First-principles data

AgCuSe₂SiTe₂Zn in #1; r²SCAN+D4; ΔE_mix vs. I4̄ AgCuZnSiSe₄ and I4̄ AgCuZnSiTe₄ 12.14 meV atom⁻¹